DFT results

Pd₃CuAu₄ [C2/m] by r2SCAN => Pd–Au nearest-neighbor distance 2.75 Å, Cu–Au nearest-neighbor distance 2.77 Å
Sc₂NiPtSb₂ [Pm] by r2SCAN => Ni–Sb nearest-neighbor distance 2.61 Å, Sc–Ni nearest-neighbor distance 2.63 Å, Sc–Pt nearest-neighbor distance 2.70 Å, Pt–Sb nearest-neighbor distance 2.71 Å
Au3Bi4 [C2/m] by r²SCAN+rVV10 => smallest gold–gold separation d_min 2.77 Å, Au–Bi nearest-neighbor distance 2.82 Å
LaY₃Ga₂ [Pmc2₁] by r2SCAN => Y–Ga nearest-neighbor distance 2.89 Å, La–Ga nearest-neighbor distance 3.24 Å